[r2SCAN + SOC] AgSb(SO4)2 (R-3), n-type carriers: (PF/τ)_max (300 K) = 3.3 ×10¹⁰ W/(m K² s), (PF/τ)_max (600 K) = 7.8 ×10¹⁰ W/(m K² s), (PF/τ)_max (900 K) = 11 ×10¹⁰ W/(m K² s)
[r2SCAN + SOC] Ba5PtSe4 (I4/mmm), holes (remark: The undoped crystal's own electrons and holes change the coefficient by 10 μV/K or more up to 10¹⁸ per cm³ at 900 K, and the second set's often at heavier doping and lower temperature too. Those values hang on the gap, and on giving electrons and holes the same relaxation time. r2SCAN usually makes a gap too narrow. HSE06 gives these bands a gap of 1.75 eV): (PF/τ)_max (300 K) = 13 ×10¹⁰ W/(m K² s), (PF/τ)_max (600 K) = 22 ×10¹⁰ W/(m K² s), (PF/τ)_max (900 K) = 28 ×10¹⁰ W/(m K² s)
[HSE06 + SOC] Ba3Sn2O7 (I4/mmm), electrons: (PF/τ)_max (300 K) = 2.6 ×10¹⁰ W/(m K² s), (PF/τ)_max (600 K) = 7.4 ×10¹⁰ W/(m K² s), (PF/τ)_max (900 K) = 13 ×10¹⁰ W/(m K² s)
[HSE06 + SOC] D024 ZrPt3 (P63/mmc), electrons: (PF/τ)_max (300 K) = 0.079 ×10¹⁰ W/(m K² s), (PF/τ)_max (600 K) = 0.092 ×10¹⁰ W/(m K² s), (PF/τ)_max (900 K) = 0.083 ×10¹⁰ W/(m K² s)
[HSE06 + SOC] KLiTe (P4/nmm), n-type carriers: (PF/τ)_max (300 K) = 2.0 ×10¹⁰ W/(m K² s), (PF/τ)_max (600 K) = 6.1 ×10¹⁰ W/(m K² s), (PF/τ)_max (900 K) = 21 ×10¹⁰ W/(m K² s)
[HSE06 + SOC] Cs2PoBr6 (Fm-3m), electrons: (PF/τ)_max (300 K) = 12 ×10¹⁰ W/(m K² s), (PF/τ)_max (600 K) = 17 ×10¹⁰ W/(m K² s), (PF/τ)_max (900 K) = 17 ×10¹⁰ W/(m K² s)
[r2SCAN + SOC] Sr3Ga3Ge2NbO14 (P321), electrons: (S²σ/τ)_max at T = 300 K subject to abs(S) ≥ 100 μV/K = 6.3 ×10¹⁰ W/(m K² s)
[HSE06 + SOC] K2Li(NH2)3 (P42/m), n-type carriers: (PF/τ)_max (300 K) = 3.0 ×10¹⁰ W/(m K² s), (PF/τ)_max (600 K) = 8.4 ×10¹⁰ W/(m K² s), (PF/τ)_max (900 K) = 15 ×10¹⁰ W/(m K² s)
[HSE06 + SOC] In2Sn2O7 (Fd-3m), electrons: (PF/τ)_max (300 K) = 1.9 ×10¹⁰ W/(m K² s), (PF/τ)_max (600 K) = 5.2 ×10¹⁰ W/(m K² s), (PF/τ)_max (900 K) = 9.3 ×10¹⁰ W/(m K² s)
[HSE06 + SOC] Ca2Al2O5 (Ima2), holes: (PF/τ)_max (300 K) = 8.5 ×10¹⁰ W/(m K² s), (PF/τ)_max (600 K) = 17 ×10¹⁰ W/(m K² s), (PF/τ)_max (900 K) = 26 ×10¹⁰ W/(m K² s)
[r2SCAN + SOC] Ca4P6N12S (I-43m), n-type carriers: (S²σ/τ)_max at T = 300 K subject to abs(S) ≥ 100 μV/K = 3.0 ×10¹⁰ W/(m K² s), (S²σ/τ)_max at T = 600 K subject to abs(S) ≥ 100 μV/K = 9.7 ×10¹⁰ W/(m K² s)
[r2SCAN + SOC] BiTa3O9 (P21/m), holes: (PF/τ)_max (300 K) = 12 ×10¹⁰ W/(m K² s), (PF/τ)_max (600 K) = 20 ×10¹⁰ W/(m K² s), (PF/τ)_max (900 K) = 22 ×10¹⁰ W/(m K² s)